amorphous In-Zn oxide (In:Zn = 1:1), In atom (bonded to 4 O and 1 H; to 5 O without the defect; 2.17 Å from the defect) at an O vacancy holding one H (charge +1; as H on metal; the missing O was bonded to 4 In; nearest metals In at 2.1 Å, In at 2.2 Å, In at 2.8 Å, Zn at 3.2 Å and In at 3.2 Å)
functional: LAK on r2SCAN geometries
remark: such values missed their lab check, which had only other elements; a learned potential made the glass; includes a lasting rearrangement of the glass; the sign means little, as η is near 1
quadrupole coupling constant C_Q of ¹¹⁵In: 196 MHz

amorphous indium-gallium oxide (3:1 In:Ga), In atom (bonded to 6 O at 2.05 to 2.31 Å), quenched sample no. 1, free of defects
functional: DFT (r2SCAN)
remark: such values missed their lab check, which had only other elements; a learned potential made the glass
quadrupole coupling constant C_Q of ¹¹⁵In: -243 MHz
ηQ: 0.40

melt-quenched amorphous InGaZnO4 (quench rate 270 K/ps), In atom (bonded to 5 O and 1 H; to 6 O without the defect; 2.05 Å from the defect) at an O vacancy holding two H (charge +2; as one H on metal and a hydroxyl; the missing O was bonded to 1 In, 1 Ga and 2 Zn; nearest metals Ga at 1.8 Å, In at 2.1 Å, Zn at 2.4 Å, Zn at 2.5 Å and In at 3.5 Å)
functional: DFT (r2SCAN)
remark: such values missed their lab check, which had only other elements; a learned potential made the glass
quadrupole coupling constant C_Q of ¹¹⁵In: -81 MHz
ηQ: 0.86

amorphous In-Ga-Zn-O (In:Ga:Zn = 4:1:1), In atom (bonded to 5 O; 3.65 Å from the defect) at interstitial H (charge +1; as a hydroxyl; nearest metals In at 2.7 Å, In at 2.7 Å, In at 2.8 Å, In at 3.0 Å and In at 3.1 Å)
functional: HSE06 on r2SCAN geometries
remark: such values missed their lab check, which had only other elements; a learned potential made the glass; the structure isn't a minimum in HSE06; includes a lasting rearrangement of the glass
quadrupole coupling constant C_Q of ¹¹⁵In: 221 MHz

amorphous In-Ga-Zn-O (In:Ga:Zn = 3:1:1), In atom (bonded to 6 O; 2.60 Å from the defect) at interstitial H (charge +1; as a hydroxyl; nearest metals In at 2.6 Å, In at 2.6 Å, In at 3.0 Å, Ga at 3.2 Å and In at 3.8 Å)
functional: HSE06 on r2SCAN geometries
remark: such values missed their lab check, which had only other elements; a learned potential made the glass
quadrupole coupling constant C_Q of ¹¹⁵In: 278 MHz

amorphous In-Ga-Zn-O (In:Ga:Zn = 10:1:1), In atom (bonded to 5 O; 3.96 Å from the defect) at an O vacancy (charge +2; the missing O was bonded to 4 In; nearest metals In at 2.1 Å, In at 2.4 Å, In at 2.6 Å, In at 2.6 Å and Zn at 3.4 Å)
functional: HSE06 on r2SCAN geometries
remark: such values missed their lab check, which had only other elements; a learned potential made the glass
quadrupole coupling constant C_Q of ¹¹⁵In: 407 MHz

amorphous In-Ga-Zn-O (In:Ga:Zn = 2:1:1), In atom (bonded to 5 O at 2.07 to 2.32 Å) (the higher in coupling of 2 such), quenched sample no. 7, free of defects
functional: DFT (r2SCAN)
remark: such values missed their lab check, which had only other elements; a learned potential made the glass; the sign means little, as η is near 1
quadrupole coupling constant C_Q of ¹¹⁵In: 88 MHz
ηQ: 0.90

amorphous In-Ga-Zn-O (In:Ga:Zn = 4:2:3), In atom (bonded to 5 O at 2.06 to 2.28 Å), quenched sample no. 3, free of defects
functional: LAK on r2SCAN geometries
remark: such values missed their lab check, which had only other elements; a learned potential made the glass
quadrupole coupling constant C_Q of ¹¹⁵In: 318 MHz

amorphous In-Ga-Zn oxide (In:Ga:Zn = 3:1:2), In atom (bonded to 6 O at 2.09 to 2.35 Å), defect-free, quenched sample 7
functional: LAK on r2SCAN geometries
remark: such values missed their lab check, which had only other elements; a learned potential made the glass
quadrupole coupling constant C_Q of ¹¹⁵In: -280 MHz

amorphous In2O3, In atom (bonded to 5 O; to 6 O without the defect; 2.62 Å from the defect) at an O vacancy holding one H (charge +1; as H on metal; the missing O was bonded to 4 In; nearest metals In at 1.8 Å, In at 2.6 Å, In at 2.6 Å, In at 3.6 Å and In at 3.6 Å)
functional: DFT (r2SCAN)
remark: such values missed their lab check, which had only other elements; a learned potential made the glass; includes a lasting rearrangement of the glass
quadrupole coupling constant C_Q of ¹¹⁵In: 301 MHz
ηQ: 0.22

amorphous In-Ga-Zn-O (In:Ga:Zn = 5:1:3), In atom (bonded to 5 O; to 4 O without the defect; 3.47 Å from the defect) at an O vacancy (charge +2; the missing O was bonded to 1 Ga and 2 Zn; nearest metals Zn at 2.4 Å, Ga at 2.5 Å, Zn at 2.7 Å, Zn at 3.0 Å and Zn at 3.4 Å)
functional: HSE06 on r2SCAN geometries
remark: such values missed their lab check, which had only other elements; a learned potential made the glass; includes a lasting rearrangement of the glass; the sign means little, as η is near 1
quadrupole coupling constant C_Q of ¹¹⁵In: -271 MHz

amorphous indium-zinc oxide (5:1 In:Zn), In atom (bonded to 5 O; 2.51 Å from the defect) at interstitial H (charge +1; as a hydroxyl; nearest metals In at 2.4 Å, In at 2.5 Å, In at 2.6 Å, In at 2.8 Å and In at 3.3 Å)
functional: HSE06 on r2SCAN geometries
remark: such values missed their lab check, which had only other elements; a learned potential made the glass
quadrupole coupling constant C_Q of ¹¹⁵In: 144 MHz